Q: What does r2SCAN+rVV10 give for Sc(MeCp)3 adsorbed on α-cristobalite SiO2(101) with 4.9 single silanols per nm² (coverage 0.61 per nm², intact) (remark: partly dissociated, with a bond stretched by over 18%)?
A: The min. d(Sc–O), adsorbate Sc to surface O is 2.38 Å, the largest Δd(Sc-C) on adsorption is 1.218 Å and the largest change in C–C bond distance upon adsorption is 0.012 Å.